Computed values

At the r2SCAN meta-GGA level, TaO2(OH) (P1) shows a mean Bader charge (Ta) of 3.07 e, a mean Bader charge (O) of -1.23 e and a mean Bader charge (H) of 0.63 e.